At the GGA-PBE level, the (100) surface of SnSi2Ge3 in I-4m2 (8.1 Å film, hydrogen-capped) shows an electron affinity of 3.38 eV.
According to HSE06@PBE, a (11-20) slab of α-lithium gallium oxide (d_slab = 5.8 Å) has an electron affinity of 3.13 eV.
At the PW91 level, a (010) slab of monoclinic Y2ScGaN4 in Cm (d_slab = 8.1 Å) shows an electron affinity of 2.50 eV.
According to optB88-vdW, a (100) slab of monoclinic Mg2Cd2HgTeSe4 in C2 (d_slab = 14.5 Å) (remark: doubtful: the cells may differ in a second way, such as a distortion that only some of them made, so their differences needn't come from the stated change) has an electron affinity of 4.75 eV.
At the GGA-PBE level, a (11-20) slab of rhombohedral BeSnAs2 in R3m (d_slab = 8.0 Å) shows an electron affinity of 4.51 eV.
In the lab, InN (P63mc) shows an electron affinity of 5.8 eV (approximate). At the PBE+D3(BJ) level, a (11-20) slab of wurtzite indium(III) nitride in P63mc (d_slab = 7.2 Å) shows an electron affinity of 4.81 eV.
According to r2SCAN+D3(BJ), a (110) slab of tetragonal CsTlClI in P4mm (d_slab = 13.7 Å) has an electron affinity of 1.73 eV.
According to HSE06@PBE, the (010) surface of InGaS3 in Cm (7.6 Å film) has an electron affinity of 4.37 eV.
At the DFT-LDA level, a neutral Te vacancy in a sheet of GaTe (under +2.4% of biaxial strain in its plane, 36-atom cell) (remark: doubtful) shows an electron affinity of 4.68 eV.
According to PBE0@PBE, a (100) slab of tetragonal BaClBr in P4/nmm (d_slab = 12.3 Å) has an electron affinity of 1.84 eV.
At the HSE level, a two-dimensional crystal of 2H-WSSe (2L) (remark: doubtful) shows an electron affinity of 3.14 eV.
According to r²SCAN, a (11-20) slab of KO3Cl phase II in R3m (d_slab = 11.4 Å) has an electron affinity of 0.89 eV.